optB88-vdW//rev-vdW-DF2 predicts that the reaction Rh(hfac)(CO)2* → Rh(CO)2* + hfac* on Rh(211) precovered with 11.2 B per nm² (1.78 nm² cell, hfac: hexafluoroacetylacetonate) (remark: the same calculation in rev-vdW-DF2 missed its lab check on clean surfaces' barriers; the surface itself rearranges; DFT didn't follow the whole path; it binds differently on the clean surface; the clean surface's value is doubtful) has a change in transition-state energy from the clean surface, with both energies relative to the gas of 0.91 eV.

DFT-PBEsol gives Fe migration by the interstitial mechanism in 3C-SiC (F-43m) (path: the lowest for long-range travel, charge +2) (remark: a change of spin could lower the barrier; not checked against measurements) a lowest principal value of the elastic dipole difference, saddle point minus orientation-averaged ground state (positive = expansive) of -0.2 eV, an intermediate principal component of the activation elastic dipole, saddle point minus orientation-averaged ground state (positive if it expands the crystal) of 10.9 eV and a max. principal value of the migration dipole tensor, transition state minus orientational average of the ground state (> 0 for expansion) of 21.6 eV.

r²SCAN+rVV10 predicts that the band of the Si-O stretch of O bonded to Si and Ta (mixed with the motion of the slab's own bonds; one mode per cell) at the reacting site before the step Ta-O-H* + HfCl4 → Ta-O-HfCl3* + HCl (earlier: TaCl5 binds at O-H and loses Cl as HCl, then H2O replaces the grafted group's Cl with OH, releasing HCl (four times)) on hydroxylated (101) face of α-cristobalite SiO₂ with 4.9 OH nm⁻² present as single silanols (1.6 nm² supercell) has a d_avg of the bonds involved in the stretching mode of 1.607 Å, an interatomic force constant along the bond axis, from the Cartesian Hessian of 26.2 eV/Å² and a participation of the named motion in the band of 56 %.

PBE0-D3(BJ)/SMD//B3LYP-D4 with no outer waters gives the exchange reaction C₂H₄O₂ + [Ge(C₂H₃O₂)(OH)₄]⁻ ⇌ H₂O + [Ge(C₂H₃O₂)₂(OH)₃]⁻ in aq. solution (ligand, in any protonation state: acetate) (remark: not checked against measurements, and ωB97M-V/SMD's mean absolute error on binding constants is 9.3 log units) a common logarithm of the reaction equilibrium constant at 25 °C of -0.6.

r²SCAN+rVV10 predicts that wurtzite AlN with Mg on 8.33% of the cation sites and Zr on 8.33% of the cation sites ((0001) film at +1% biaxial strain, one quasi-random Al40Mg4Zr4N48 cell, uniform polarization reversal through the layered hexagonal structure) (remark: not checked against measurements) has a barrier height for polarization switching of 256.7 meV per formula unit, an energy difference between the reversed and initial states at fixed dopant positions of 2.0 meV per formula unit and a P_sp (half the switching charge along c) of 118.3 μC/cm2.

r²SCAN+rVV10 on r²SCAN geometries predicts that the recoil ejection of H from the surface of hydroxylated MgO(111), with 13.1 bridging OH per nm² (PKA: outermost H with 1 H–O bond to the surface, direction: outward normal, cell: 0.91 nm², temperature: 0 K) (remark: not checked against measurements) has a frozen-geometry removal energy E_rem of neutral H of 5.37 eV.

DD-r²SCAN predicts that Be on Al's site next to S on N's site in wurtzite AlN (P63mc) (in its lowest form at each charge) (remark: not checked against measurements) has an algebraically smallest eigenvalue of P_ij, the elastic dipole tensor, in the +1 charge state with E_F at the valence-band edge (positive if the crystal expands) of 8.5 eV, a middle eigenvalue of the elastic dipole tensor, charge state +1, E_F at the valence band maximum (positive for lattice expansion) of 11.3 eV and a highest elastic dipole principal value for the defect with charge +1, Fermi level at the top of the valence band (expansion positive) of 19.7 eV.

harmonic transition-state theory on r²SCAN+rVV10//rev-vdW-DF2 gives the reaction SiH2I2* → SiHI2* + H* on Si-terminated PtSi(011) (axes b < a < c) precovered with 10.1 F per nm² (1.58 nm² cell) (remark: the same calculation in rev-vdW-DF2 missed its lab check on clean surfaces' barriers; the surface itself rearranges; the layer rearranges into a lower form than its reference; an adsorbed state may be short-lived; it may split as it lands; the layer has a lower arrangement that the search missed; counts from the reactant's rearranged layer; the top may be too high, as its layer is in a higher form than the reactant's; may include a further rebuilding of the surface) a log10 of the forward rate constant in s⁻¹ at 200 °C of 9.6, a log10 of the forward rate constant in s⁻¹ at 300 °C of 10.0 and a log10 of the forward rate constant in s⁻¹ at 400 °C of 10.2.

rev-vdW-DF2 gives the dissociation of adsorbed Co(CO)₄ into adsorbed Co(CO)₃ and CO on the Co/Si-terminated CoSi(100) surface bearing 6.8 Cl atoms per nm² (1.17 nm² surface supercell) (remark: the surface itself rearranges; the layer rearranges into a higher form than its reference, and a lower one may exist) a d_TS(Co-C), breaking bond of 2.31 Å, a magnitude of the imaginary frequency at the transition state in the rigid-slab approximation of 95 cm⁻¹ and a net Bader charge of the adsorbate at the transition state of -0.97 e.

CCSD(T)//ωB97X-D3(BJ) gives the gas-phase dissociative electron attachment e⁻ + La(NH2)(NMe2)2 → La(NH2)(NMe2)⁻ + NMe2 (remark: not checked against measurements) a 0 K thermochemical threshold energy of 2.71 eV.

DFT-HSE06 predicts that the La–vacancy pair moving on the B sublattice in cubic BAs (F4̄3m) (path: the lowest for long-range travel, charge -3) (remark: not checked against measurements) has a lowest principal value of the elastic dipole difference, saddle point minus orientation-averaged ground state (positive = expansive) of -5.4 eV, an intermediate principal component of the activation elastic dipole, saddle point minus orientation-averaged ground state (positive if it expands the crystal) of -2.9 eV and a max. principal value of the migration dipole tensor, transition state minus orientational average of the ground state (> 0 for expansion) of 2.9 eV.

ωB97M-V/SMD//B3LYP-D4 predicts that the oxidation of the Si–Ge bond in the SiGe cluster model Si(GeH₃)(OH)₂-GeH₃ by H₂SO₅ in aqueous solution (+3 explicit H2O, [preassociated etchant] = 1 M, stepwise oxidation) (remark: this method missed its lab check) has a Gibbs free energy of association of the separated reactants into the reactant complex at 25 °C of 11.5 kJ mol⁻¹, a G(TS1) − G(separated reactants) for Si–O bond formation with H transfer at 25 °C of 54.8 kJ mol⁻¹, a ΔG(INT) vs. separated reactants (adduct, 25 °C) of 46.0 kJ mol⁻¹, a G(TS2) − G(separated reactants), Ge–O forms, Si–Ge breaks, O–O breaks, 2 H transfers, 25 °C of 78.9 kJ mol⁻¹ and a ΔG of the product complex vs. separated reactants (25 °C) of -472.1 kJ mol⁻¹.

RPBE//rev-vdW-DF2 predicts that PF dissociation (PF* → F* + P*) on NiSi(010), Ni/Si-terminated, b < a < c has a forward barrier E_a,fwd, referenced to the adsorbed reactant of 0.80 eV.

DFT-r2SCAN gives an O atom (bonded to 3 In and 1 Ga; 3.89 Å from the defect) at interstitial H (charge -1; as a hydroxyl; nearest metals Zn at 2.6 Å, In at 2.6 Å, In at 2.9 Å, In at 2.9 Å and In at 3.0 Å) in amorphous 2:1:2 indium-gallium-zinc oxide (remark: such values missed their lab check; a learned potential made the glass; it may ionize in a larger cell; metals trap two of the electrons, and in HSE06 such forms are almost never as stable as charge +1) an oxygen-17 quadrupolar coupling C_Q of -3.21 MHz and an asymmetry parameter of the nuclear quadrupole interaction of 0.30.

RPBE on r²SCAN geometries predicts that Ir migration by the vacancy mechanism in Ta2N (P-31m) (on Ta's site, paired with a vacancy of Ta, rich limits set by the pure elements or spontaneous vacancies, ignoring other compounds) (remark: the same calculation in r2SCAN missed its lab check; diffusion in real samples may be far faster) has an activation energy of diffusion with equilibrium vacancies, Ta-rich of 4.90 eV and an activation energy of diffusion with equilibrium vacancies, N-rich of 3.72 eV.

scalar-relativistic r²SCAN gives an isolated pair of neutral Lu and Pb atoms (lowest electronic state found, positive if the Pb end is positive) a dipole moment with the atoms 0.45 Å apart of -2.54 D, a dipole moment with the atoms 0.5 Å apart of -2.33 D, a dipole moment with the atoms 0.6 Å apart of -3.68 D, a dipole moment with the atoms 0.7 Å apart of -6.71 D, a dipole moment with the atoms 0.8 Å apart of -5.95 D and a dipole moment with the atoms 0.9 Å apart of -5.94 D.

DFT-HSE06 predicts that interstitial Au in rhombohedral Sb₂Te₃ (R3̄m) has a d_min(Au–Te), q = +1 of 2.90 Å and a d_min(Au–Sb), q = -1 of 2.62 Å.

optB88-vdW//rev-vdW-DF2 gives SiH3Cl adsorbed on Si-terminated tetragonal MoSi2(112) precovered with 9.7 CO per nm² (1.24 nm² cell) (remark: the same calculation in rev-vdW-DF2 missed its lab check on clean surfaces; the surface itself rearranges; the layer rearranges into a lower form than its reference; an adsorbed state may be short-lived; the layer has a lower arrangement that the search missed; may include a further rebuilding of the surface) an adsorption energy (negative values indicate binding) of -0.42 eV and a change in adsorption energy relative to the clean surface (positive = weaker binding) of -0.02 eV.

r²SCAN+rVV10 predicts that Ca-Ti co-doped wurtzite AlN with 16.7% Ca and 16.7% Ti on the cation sites ((0001) film under 0% biaxial strain, one quasirandom Al₃₂Ca₈Ti₈N₄₈ supercell, lowest of the unconstrained polarization-reversal paths found, 48 f.u. reversed) (remark: not checked against measurements) has a barrier height for polarization switching of 52.0 meV per formula unit.

DFT-r2SCAN gives an O atom (bonded to 3 In and 1 Zn; 3.77 Å from the defect) at an O vacancy (charge 0; the missing O was bonded to 3 In; nearest metals In at 1.7 Å, In at 1.9 Å, In at 2.0 Å, In at 3.6 Å and Zn at 3.7 Å) in amorphous 3:1:1 indium-gallium-zinc oxide (remark: not checked against measurements; a learned potential made the glass; with the core hole its sign may differ) an initial-state ΔBE(O 1s) vs. the O mean in the defect-free film of 0.24 eV and an O 1s binding energy shift without final-state effects, relative to the same atom in the absence of the defect of -0.01 eV.

DFT-r2SCAN gives interstitial Cl (Clᵢ) diffusion in cubic NbC (Fm3̄m) (Cl on the C site with that atom kicked out in the ground state, at the highest saddle point for 3D diffusion, where Cl has 4 C and 3 Nb neighbors) a Bader charge on Cl of -0.57 e and a V_Bader(Cl) of 11.5 Å^3.

DFT-r2SCAN gives ZrO₂:Sn (Pca2₁, Sn on 6.25% of cation sites) (uniform cation-plane-crossing switching path through Pbcm (oxygen crosses), (001) film, ε_biax = +2%, one quasirandom Zr₃₀Sn₂O₆₄ cell) (remark: not checked against measurements) a barrier height for polarization switching of 168.9 meV per formula unit, an energy difference between the reversed and initial states at fixed dopant positions of 0.3 meV per formula unit and a P_sp (half the switching charge along c) of 77.1 μC/cm2.

r²SCAN+rVV10//rev-vdW-DF2 gives the reaction H2* → 2 H* on Al-terminated Al3Ta(110) precovered with 3.6 N(CH3)2 per nm² (1.4 nm² surface supercell) (remark: not checked against measurements) a Δ_rE for separately adsorbed species of -0.72 eV.

one-shot HSE06 on r²SCAN+rVV10 orbitals and geometries predicts that a free-standing (011) film of 12 cation layers cut from polar orthorhombic (Pca21) Hf0.5Zr0.5O2 (polar axis c, Hf and Zr in alternate planes, with 1 × (F⁻ added on the positive face and O replaced by F on the negative face) per 37 Å² cell) (remark: not checked against measurements; the bare film is only metastable) has a per-pair energy of placing charges on the bare film's surfaces by reaction with HF and elimination of H₂O (negative means energetically favourable) of -4.637 eV and an ionisation potential shift relative to the clean slab (measured from the bulk valence band maximum, averaged over the two faces) of 1.10 eV.

HSE06-D3(BJ)//r²SCAN+rVV10 predicts that a neutral N atom on Ge's site in adsorbate-free Ge(001)-(2×1) (surface cell area 1.28 nm²) (remark: r2SCAN+rVV10 missed its lab check) has an E_seg(9→2), negative = favourable of -1.14 eV, a segregation energy to the 3rd atomic layer from the 9th, under a dimer row (negative = energetically favored) of -1.42 eV, an E_seg, 9th → 4th layer, between dimer rows (negative if favorable) of 0.10 eV, an E(layer 4, under a dimer row) − E(layer 9) of -1.07 eV and a ΔE(9→6), negative when favorable of -0.14 eV.

rev-vdW-DF2 gives an ordered monolayer of the alkene C20H40 (Si-H* + R-CH=CH2 → Si-CH2CH2R*, R = octadecyl) on H-passivated Si(110) surface with one H per top-layer Si (areal density 4.79 nm⁻², 2-molecule supercell) (remark: this kind of calculation missed its lab check; such tilts were far too large) an average tail tilt angle from the surface normal of 35 deg.

HSE06 band edges on the r²SCAN+rVV10 line-up predicts that (111)-oriented polar orthorhombic HfO₂ (space group Pca2_1) between short-circuited (0001)-oriented ruthenium electrodes (6 cation planes thick, hcp Ru strained to fit the film, abrupt single-domain model, polarization counted from cubic fluorite, with 1/2 O removed and 1/2 N added for each outermost cation at its top interface, polarized away from the top interface) (remark: this method missed its lab check) has a Φ_n (P pointing away from the interface) of 2.44 eV, an n-type SBH (polarization into the interface) of 2.76 eV, a Φ_p (P pointing away from the interface) of 3.68 eV and a p-type SBH (polarization into the interface) of 3.37 eV.

DD-r²SCAN predicts that Ca on In's site in bixbyite In2O3 (Ia-3) (on the In site with 6 O neighbours at a mean 2.18 Å, net spin 1 μB at charge 0 and 0 μB at charge -1) (remark: the same atoms are lower as another defect; such barriers missed their lab check, and real ones can be far lower) has a classical thermal barrier for electron capture from the 1D configuration-coordinate model, starting charge state 0 of 0.17 eV.

DFT-r2SCAN predicts that Mn on Ge's site at the 90° Shockley partial in Ge (Fd-3m) (Burgers vector 1/6⟨112⟩, line along ⟨110⟩, glide plane (111), core structure: glide set, with the double-period reconstruction, one defect per 16.1 Å of line) (remark: not checked against measurements) has a bulk defect level (0/-1) above E_v of 0.13 eV and a bulk defect level (-1/-2) above E_v of 0.29 eV.

LAK with a full core hole on r²SCAN geometries gives an O atom (of a hydroxyl; neighbours In at 2.09 Å (which has 5 O), In at 2.14 Å (6 O), In at 2.55 Å (6 O); H at 0.992 Å; 0.99 Å from the defect) at interstitial H (charge +1; as a hydroxyl; nearest metals In at 2.5 Å, In at 2.5 Å, In at 2.8 Å, In at 3.0 Å and In at 3.1 Å) in a-In-Ga-O (cation ratio In:Ga = 2:1) (broadened by 1 eV, energy scale aligned to the experimental peak of ZnO) (remark: not checked against measurements; a learned potential made the glass) an O K-edge XANES peak height (absolute cross section, peak 1 of 3) of 0.75 Mb, an absolute height of the 2nd of 3 peaks in the oxygen K-edge absorption spectrum of 1.35 Mb and a photoabsorption cross-section σ at the 3rd of 3 O K-edge peaks of 1.07 Mb.

r²SCAN+rVV10//rev-vdW-DF2 gives the surface reaction CH₃CH(CH₃)OH_ads → CH₃CH(CH₃)O_ads + H_ads on Mo(110) with 3.6 × 10¹⁴ cm⁻² of preadsorbed PF₃ (1.12 nm² surface supercell) (remark: the same calculation in rev-vdW-DF2 missed its lab check on clean surfaces' barriers; any barrier to entering the layer is left out) an E_TS relative to the gas-phase reactant of -1.12 eV.

r²SCAN+rVV10 predicts that a 4-atom Pt cluster on the bare RuO₂(110) surface (no reaction with the surface) (remark: this method missed its lab check; the slab's magnetism may be an artefact) has an energy of the heaped or upright form relative to the flat-lying form of -0.04 eV.